Calculated properties

According to HSE06, O on P's site in zinc-blende InP (F-43m) (remark: this method missed its lab check) has a highest stable charge of 1 e.
At the r²SCAN with HSE06 band edges level, Mo(i) in tetragonal perovskite lead titanium oxide (remark: a lower state may be missing; a further charge may be stable) shows a highest stable charge of 6 e and a lowest stable charge of 2 e.
At the r²SCAN with HSE06 band edges level, Au(C) in diamond (carbon) shows a highest stable charge of 2 e and a lowest stable charge of -2 e.
According to HSE06, Na on Ge's site in α-GeSe (Pnma) (remark: not checked against measurements) has a highest stable charge of 0.00 e and a lowest stable charge of -1 e.
According to r²SCAN with HSE06 band edges, Ar(i) in cubic yttrium(III) oxide (remark: the carriers may be the host's own; a lower state may be missing; the guest may have taken a host atom's site; a further charge may be stable) has a highest stable charge of 2 e.
According to DD-RSH-CAM, N on S's site in 2H-MoS2 (P63/mmc) (remark: this method missed its lab check) has a highest stable charge of 0.00 e and a lowest stable charge of -1 e.
At the DD-RSH-CAM level, interstitial Ag in 2H-WS2 (P63/mmc) (remark: a lower state may be missing; a further charge may be stable; this method missed its lab check) shows a highest stable charge of 1 e and a lowest stable charge of 0.00 e.
According to DD-RSH-CAM, Cr(C) in zinc-blende carborundum (remark: a further charge may be stable; this method missed its lab check) has a highest stable charge of 3 e and a lowest stable charge of 0.00 e.
At the r²SCAN with HSE06 band edges level, Si(O) in m-hafnium dioxide (4e Wyckoff site with mixed coordination by hafnium (3) and oxygen (1), ⟨d⟩ = 2.19 Å over all neighbours) (remark: a further charge may be stable) shows a highest stable charge of 6 e.
At the r²SCAN with HSE06 band edges level, Y(Hf) in ordered Hf0.5Zr0.5O2 (P-1, triclinic) (alloy with an ordered atomic arrangement) (remark: this method missed its lab check) shows a highest stable charge of 1 e and a lowest stable charge of -1 e.
According to HSE06, Cu(i) in 1T-hafnium(IV) sulfide (P-3m1, trigonal) (remark: a lower state may be missing; this method missed its lab check) has a highest stable charge of 1 e and a lowest stable charge of 0.00 e.
According to r²SCAN+rVV10 with HSE06 band edges, P(Se) in cristobalite-like germanium(IV) selenide (I-42d, tetragonal) (remark: this method missed its lab check) has a highest stable charge of 1 e and a lowest stable charge of -1 e.
According to DD-RSH-CAM, Br on O's site in α-quartz SiO2 (P3221) (remark: this method missed its lab check) has a highest stable charge of 1 e and a lowest stable charge of -1 e.
At the DD-RSH-CAM level, interstitial Ti in diamond cubic Si (Fd-3m) (remark: a lower state may be missing; a charge may not be stable; this method missed its lab check) shows a highest stable charge of 2 e.
According to r²SCAN with HSE06 band edges, Gd(Al) in α-aluminium oxide (R-3c, rhombohedral) has a highest stable charge of 1 e and a lowest stable charge of 0.00 e.
According to r²SCAN+rVV10 with HSE06 band edges, F on Te's site in rhombohedral Sb2Te3 (R-3m) (on the 3a site with 6 Sb neighbours at a mean 3.16 Å) (remark: this method missed its lab check) has a highest stable charge of 1 e and a lowest stable charge of -1 e.
According to HSE06, La(Si) in ordered Ge0.25Si0.75 (P-4m2, tetragonal) (chemically ordered alloy, 2g lattice site, coordination shell of 2 Si and 2 Ge with mean radius 2.38 Å) (remark: this method missed its lab check) has a highest stable charge of 1 e and a lowest stable charge of -1 e.
At the DD-RSH-CAM level, Pd(i) in sinoite (disilicon dinitride oxide) (remark: a lower state may be missing; a further charge may be stable; this method missed its lab check) shows a highest stable charge of 2 e.
According to r²SCAN with HSE06 band edges, Cr(i) in MgO (magnesium monoxide) (remark: a lower state may be missing) has a highest stable charge of 3 e and a lowest stable charge of 0.00 e.
According to HSE06, Ge(As) in CuAu-ordered Ga0.5Al0.5As (P-4m2, tetragonal) (alloy with an ordered atomic arrangement) (remark: not checked against measurements) has a highest stable charge of 0.00 e and a lowest stable charge of -1 e.
At the HSE06 level, Pd(Sn) in cassiterite (tin(IV) oxide) shows a highest stable charge of 1 e.
According to r²SCAN+rVV10 with HSE06 band edges, Al(Sn) in alpha-tin(II) oxide (remark: this method missed its lab check) has a highest stable charge of 1 e and a lowest stable charge of 0.00 e.
At the DD-RSH-CAM level, Sb(B) in h-boron nitride (remark: a further charge may be stable) shows a highest stable charge of 2 e and a lowest stable charge of -2 e.
According to dielectric-dependent range-separated hybrid r²SCAN, Fe adatom on free-standing monolayer 2H-WSe2 (remark: a charge is only barely stable) has a highest stable charge of 1 e and a lowest stable charge of -1 e.